Ti at the coincidence interface of Rh(111) with β-Si3N4(0001), one solute atom per 1.56 nm², matched at 25:3 surface cells, rotated by 30°, Si3N4 strained by 2% and 2% / r2SCAN meta-GGA (remark: this method missed its lab check; an idealized interface, with no sites tried inside the Si3N4; the host has moments that may be an artifact; the fracture surfaces are metastable; includes a transfer of charge that parted faces wouldn't have) / free-surface minus interface segregation energy per solute atom (Rice-Wang, negative = embrittling), with the solute on the Si₃N₄ fracture surface 1.79 eV / change in work of separation per unit area, solute on the Si₃N₄ fracture surface 0.18 J/m2
the reaction Hf(HI)NI* → HfNI* + HI* on Hf/N-terminated HfN(100) / RPBE//rev-vdW-DF2 (remark: a lower path, on which other bonds change too, may exist; freeing the products takes more than this barrier; the saddle is mainly another motion than the bond's breaking; a reactant or product has no intact minimum) / reaction barrier measured from the adsorbed reactant 0.28 eV
Y,H-codoped polar orthorhombic ZrO₂ (Pca2₁) with Y on 3.12% of cation sites and H on 1.56% of anion sites, fully relaxed Zr₃₁YO₆₃H supercell, one special quasi-random structure / r2SCAN+rVV10 (remark: not checked against measurements) / Hill-averaged bulk modulus 209 GPa / VRH shear modulus 107 GPa
Sr:Hf₀.₅Zr₀.₅O₂ in the antipolar Pbca phase, 3.12 cation% Sr, with compensating V_O on 1.56% of O sites, Zr₁₆Hf₁₅SrO₆₃ SQS supercell, one configuration, matched to the polar phase's (111) plane at -3% biaxial strain, own lowest-energy orientation / DFT (PBEsol) (remark: not checked against measurements) / computed VBM–CBM gap (counting any defect levels) 3.96 eV
In-Ga-Zn oxide (amorphous, 3:2:1 metal atomic ratio), In atom (bonded to 6 O; 3.65 Å from the defect) at interstitial H (charge -1; as a hydroxyl; nearest metals Ga at 2.4 Å, In at 2.8 Å, Zn at 2.9 Å, Zn at 3.0 Å and Ga at 3.6 Å) / r2SCAN meta-GGA (remark: such values missed their lab check, which had only other elements; a learned potential made the glass; it may ionize in a larger cell; metals trap two of the electrons, and in HSE06 such forms are almost never as stable as charge +1; includes a lasting rearrangement of the glass) / ¹¹⁵In NQCC (C_Q) -136 MHz / η_Q 0.66
Ga-site vacancy close to the Al₂O₃/In₀.₅Ga₀.₅As(110) interface, d = 9.1 Å from interface 2 into In₀.₅Ga₀.₅As, bottom (110) face of In₀.₅Ga₀.₅As facing Al₂O₃, 4-fold As coordination / HSE06 hybrid DFT (remark: one site in one model; shallow levels aren't counted; the defect moves or rebonds away from this site) / equilibrium charge state with E_F = E_VBM of In₀.₅Ga₀.₅As 1 e / q (E_F at In₀.₅Ga₀.₅As CBM) -3 e
pristine platinum (111) substrate, Ge atom (in GeH3; bonded to 3 H, and to Pt of the surface) of the adsorbed product of the step GeH4 → GeH3* + H*, at a coverage of 0.94/nm² / r2SCAN ΔSCF on r2SCAN+rVV10 geometries (remark: its lab check passed, but had no case like this; the program warned about the relaxation's electronic state; a 3p hole stands in for the 3d one; the product may have lower forms) / BE(Ge 3d5/2) relative to the Fermi edge with single-line experimental calibration 28.81 eV
Ag diffusion along the Σ5 (001) twist GB in fcc Cu / RPBE (remark: the same calculation in r2SCAN missed its lab check) / segregation energy referenced to the solute's lowest-energy site in bulk Cu (negative values favor segregation) -0.44 eV